Within LC-ωPBE-D3(BJ)/SMD//B3LYP-D4, F⁻-induced Si–O bond scission in the SiGe model cluster Si(GeH3)3-OH in water (3 further explicit waters, etchant at 1 mol/L, associative path) (remark: this method missed its lab check) is found to have a Gibbs energy of the reactant complex relative to the separated reactants (25 °C) of 20.6 kJ/mol, a Gibbs energy of the first transition state relative to the separated reactants (Si-F forms, 25 °C) of 59.0 kJ/mol, a Gibbs energy of the intermediate relative to the separated reactants (adduct, 25 °C) of 45.0 kJ/mol, a Gibbs energy of the second transition state relative to the separated reactants (Si-O breaks and 2 H transfers, 25 °C) of 93.7 kJ/mol and a Gibbs energy of the product complex relative to the separated reactants (25 °C) of 86.4 kJ/mol.
Within DFT (r2SCAN), a P-on-In antisite defect next to a P-on-In antisite defect in InP (indium phosphide) (charge +2, Cs symmetry, local vibrational mode: the 6th highest of 12 found about its light atoms, mostly of atoms other than the defect's P and P, in a phonon gap) (remark: the defect has a further local mode, which wasn't calculated; further local modes may be missing; may depend on the cell's size and k-points) is found to have a share of the mode's kinetic energy (on a P 2.23 Å from the defect's P) of 0.03.
The band of the O-H stretch of weakly hydrogen-bonded OH bonded to two Zn (one mode per cell) at the reacting site before the step O-H* + O-SiH3* → (O)2SiH2* + H2 (earlier: SiH3(NiPr2) binds at O-H and loses NiPr2 as HNiPr2) on amorphous InGaZnO4 slab bearing 6.9 OH per square nanometer of surface (1.2 nm² cell) was studied in r2SCAN+rVV10 (remark: one small patch, and a learned potential made the glass), where its mean length of the stretching bonds equals 0.969 Å, its Cartesian force constant between the bond's two atoms (along the bond) equals 46.9 eV/Å² and its hydrogen-bond length from H to O equals 2.32 Å.
Within PBEsol on HSE06 geometries, a La-for-Zr substitution next to a Ga-for-Zr substitution in baddeleyite (zirconium dioxide) (charge -1, spin 1/2, about C1 symmetry, nucleus: Zr with 7 O at 2.03 to 2.37 Å, 2.14 Å from the atom with the most spin) (remark: this charge is never the stable one; the isotropic part is numerically unsure by about 3 MHz; the isotropic part lacks core polarization) is found to have an isotropic ⁹¹Zr hyperfine coupling a of 9.95 MHz.
adsorbed Co(CH2CHCH2)(CO)3 on CoSi(100) (mixed Co/Si termination, I precoverage 5.1 nm⁻²) (1.56 nm² cell) was studied in optB88-vdW//rev-vdW-DF2 (remark: the same calculation in rev-vdW-DF2 missed its lab check on clean surfaces; an adsorbed state may be short-lived; it binds differently on the clean surface), where its change in adsorption energy from the clean surface (positive if weaker) equals 1.41 eV.
Within DFT-PBEsol, antisite disorder in Cu2Al3 (space group P-3m1) (long-range order parameter 0.00, where 1 is ordered and 0 random) (remark: the lattice partly rebuilt itself on relaxing; a cell changed shape, which a film might not allow; not fully relaxed) is found to have a density of states at the Fermi level of 0.31 states/(eV atom) and an energy above the perfect crystal of 0.119 eV/atom.
Within r2SCAN-D4//ωB97X-D3(BJ), an intermediate of the gas-phase reaction Ru(C2H5)Cp(CO)2 + C6H5OH → Ru(OC6H5)Cp(CO)2 + C2H6 (singlet, whose only reacting bonds are the old Ru-C and the new H-C, off the path; second reactant: a molecular model of a phenolic hydroxyl; surface modeled: an oxidised carbon mask, or a resist) (remark: not checked against measurements) is found to have an enthalpy at 298 K relative to the separated reactants of 152.4 kJ/mol.
Within harmonic transition-state theory on optB88-vdW//rev-vdW-DF2, the bond-breaking step (CH3)2NNH2* → CH3N(CH2)NH2* + hydrogen adatom on iridium (111) with a preadsorbed CH2CHCH2 density of 2.9 nm⁻² (1.03 nm² cell) (remark: the same calculation in rev-vdW-DF2 missed its lab check on clean surfaces' barriers; the layer rearranges into a higher form than its reference, and a lower one may exist; any barrier to entering the layer is left out; may be too fast, as any rise to the separated fragments isn't counted) is found to have a log10 of the reaction probability per collision from the gas (300 °C, if the layer doesn't block it) of -1.2.